Computed values

GGA-PBEsol predicts that In7Bi2 in P-31m has a heat of formation of 0.03 eV atom⁻¹.
r2SCAN+rVV10 gives Sc2CI2 in P-3m1 (remark: doubtful: it includes the strain energy of another functional's geometry) a heat of formation of -1.28 eV atom⁻¹.
r²SCAN gives Zr8FeCoZn2 in I4/mmm a heat of formation of -0.17 eV atom⁻¹.
MACE-MPA-0 (machine-learned potential) gives Ti3Pd2Ni2P4 in Pm a heat of formation of -0.89 eV atom⁻¹.
optB88-vdW gives Na4IrS4 in C2/m (remark: not the ground state; doubtful: it includes the strain energy of another functional's geometry) a heat of formation of -0.81 eV atom⁻¹.
BEEF-vdW predicts that SnV2Te4 in C2/m (remark: doubtful: it includes the strain energy of another functional's geometry) has a heat of formation of -0.20 eV atom⁻¹.
r²SCAN predicts that KBiHf2O6 in R3 (remark: doubtful: two programs disagree under PBEsol) has a heat of formation of -2.97 eV atom⁻¹.
TPSS predicts that K2MoF6 in P-3m1 has a heat of formation of -2.68 eV atom⁻¹.
GGA-PBEsol gives RuCo4NiAl2 in R-3m a heat of formation of -0.18 eV atom⁻¹.
r²SCAN gives HfCo2Ga in P42/mmc (remark: doubtful: it includes the strain energy of another functional's geometry) a heat of formation of -0.33 eV atom⁻¹.
r²SCAN gives MnAl2SnO6 in R3 a heat of formation of -2.54 eV atom⁻¹.
HSE06+D3(BJ) predicts that Ta2Pt3S4Se6 in P3m1 (remark: doubtful: it includes the strain energy of another functional's geometry) has a heat of formation of -0.66 eV atom⁻¹.
MS-PBEl gives AlPO2Se2 in P1 a heat of formation of -1.42 eV atom⁻¹.
GGA-PBEsol gives SnGe4S3Te2 in I4mm a heat of formation of -0.19 eV atom⁻¹.
RPA@r2SCAN gives CoCrH6 in R-3 a heat of formation of 0.28 eV atom⁻¹.
Experimentally, SnO2 (tetragonal, P42/mnm) has a formation enthalpy of -580.7 kJ/mol (298 K). SCAN gives SnO2 in C2/m (remark: doubtful: it includes the strain energy of another functional's geometry) a heat of formation of -1.87 eV atom⁻¹.
GGA-PBEsol predicts that Sc3Ga2Al3As8 in Cmm2 has a heat of formation of -0.49 eV atom⁻¹.
r²SCAN predicts that PbZn2SnS4 in Pmmm has a heat of formation of -0.43 eV atom⁻¹.
GGA-PBEsol gives VPd4Si5 in P3m1 a heat of formation of -0.28 eV atom⁻¹.
r2SCAN+D3(BJ) gives RbGeCl3 in R-3 (remark: doubtful: it includes the strain energy of another functional's geometry) a heat of formation of -1.48 eV atom⁻¹.
DFT-LDA predicts that CsTlCl3 in Pm-3m has a heat of formation of -1.51 eV atom⁻¹.
WC gives FeCu3C6N6 in P-31m (remark: doubtful: it includes the strain energy of another functional's geometry) a heat of formation of 0.38 eV atom⁻¹.
PET-OMat-S (machine-learned potential) predicts that RuCuAl3 in I4mm has a heat of formation of -0.43 eV atom⁻¹.
WC predicts that YCuZnIn2 in I4mm (remark: doubtful: it includes the strain energy of another functional's geometry) has a heat of formation of -0.32 eV atom⁻¹.
optB88-vdW gives Hf3PdCu2Zn3 in P-62m (remark: doubtful: it includes the strain energy of another functional's geometry) a heat of formation of -0.31 eV atom⁻¹.
PET-OMAD-S (machine-learned potential) predicts that Sr2IrRhZn4 in Amm2 has a heat of formation of -0.32 eV atom⁻¹.
r2SCAN+SOC predicts that Sc3Cu2Cd in P4/mmm has a heat of formation of -0.31 eV atom⁻¹.
GGA-PBEsol predicts that W6PtRh in P4/mmm has a heat of formation of 0.05 eV atom⁻¹.
SCAN+rVV10 gives ScPt6Ag in P4/mmm a heat of formation of -0.61 eV atom⁻¹.
r²SCAN predicts that Sc5RuAu4 in P4/mmm has a heat of formation of -0.85 eV atom⁻¹.
MS-PBEl predicts that SnPt2S4Se2 in P3m1 (remark: doubtful: it includes the strain energy of another functional's geometry) has a heat of formation of -0.28 eV atom⁻¹.
MACE-MPA-0 (machine-learned potential) predicts that Au3AsSe4 in P-43m has a heat of formation of 0.05 eV atom⁻¹.